Computed values

compound, space group, case, functional, remark, result
t-BaTiO3(001) (space group P4mm) between Ni-terminated NiAl(001) electrodes in short circuit, -, "BaO-terminated film of 17 cation planes, NiAl electrodes (CsCl structure) coherently strained to the film, sharp interfaces, monodomain", PBEsol on r²SCAN+rVV10 geometries, the same calculation in r2SCAN+rVV10 missed its lab check; includes any change in the interface's bonding, change in the electron barrier on polarization switching (pointing away from the electrode minus toward it) 0.21 eV
hydroxylated α-Al2O3 (0001) facet with bridge-bonded OH at a surface concentration of 15.3/nm², -, "surface Al atom (bonded to 6 O, and to Al of the adsorbate; 3.1 Å below the adsorbate-free surface's top heavy atom) beside the adsorbed product of the step O-H* + (O)2AlCl* → (O)3Al* + HCl (earlier: AlCl3 monomer binds at O-H and loses Cl as HCl, then the grafted group loses Cl as HCl to another O-H), adsorbate coverage of 0.73 per nm²", PBEsol ΔSCF on r²SCAN+rVV10 geometries, "its lab check passed, but had no case like this; its calibration, in a metal, may not carry over; the product may have lower forms", "core-level Al 2p3/2 binding energy (from the vacuum level of the adsorbate-free surface, calibrated to one measured line) 77.38 eV"
HCOOH* + O* → HCOO* + OH* on Ru(0001), -, -, optB88-vdW//rev-vdW-DF2, the same calculation in rev-vdW-DF2 missed its lab check, activation barrier from the separately adsorbed reactants 0.44 eV
TiSi (titanium monosilicide), "Pnma, No. 62", "diffusion of interstitial H, [001] direction, where diffusion is slowest, tunnelling not included", RPBE + harmonic transition-state theory on rescaled r²SCAN geometries and vibrations, not checked against measurements, log10 of the diffusivity in m²/s (100 °C) -17.0; log10 of the diffusivity in m²/s (400 °C) -12.1; log10 of the diffusivity in m²/s (800 °C) -9.8; activation energy of diffusion (Arrhenius slope at 400 °C) 0.81 eV; log10 of the diffusion prefactor D0 in m²/s (400 °C) -6.0
"clean Si(001)-2×1, with one Ge atom just under the site", -, "reaction AsH3(g) → AsH2* + H* (dissociative adsorption) at the two atoms of one dimer (bare Si and bare Si), 2.36 nm² cell", RPBE//r²SCAN+rVV10, not checked against measurements, adsorption energy before reaction (negative if bound) -0.45 eV; reaction energy (from the separated reactants to the product) -1.87 eV
aqueous [Cd(NH2OH)(OH)(H2O)4]⁺, -, "octahedral, singlet, ligand bound by 1 amine N, protonated at O on N; ligand, in any protonation state: hydroxylamine", B3LYP-D4/C-PCM with no outer waters, -, bond length from Cd to the ligand's amine N 2.382 Å; bond length from Cd to hydroxide 2.214 Å; shortest bond length from Cd to water 2.374 Å; longest bond length from Cd to water 2.409 Å
a Ga dangling bond (backed by three N) near the interface of SiO2 on the polar faces of GaN, -, "0.7 Å into the GaN from interface 1, the Ga face, (0001), of GaN against SiO2, total charge 0, reaction: Ga-H + H2O → Ga-OH + H2", r2SCAN, "one path at one site in one model; an end point may not be fully relaxed; more than one step, with one saddle converged; not checked against measurements", forward barrier 2.66 eV
α-gallium(III) oxide, "R-3c, No. 167", "Na_Ga center, charge -2, defect conc. 1E20 cm-3, w/o free-carrier scattering", r²SCAN + T-matrix and Boltzmann transport, this method missed its lab check on dopants that give free carriers; the defect's scattering is probably a little low, mean phonon-defect scattering rate (1.5 THz) 0.67 ns⁻¹; mean phonon-defect scattering rate (2 THz) 1.9 ns⁻¹; mean phonon-defect scattering rate (3 THz) 11 ns⁻¹; mean phonon-defect scattering rate (4 THz) 48 ns⁻¹; mean phonon-defect scattering rate (6 THz) 74 ns⁻¹; mean phonon-defect scattering rate (8 THz) 100 ns⁻¹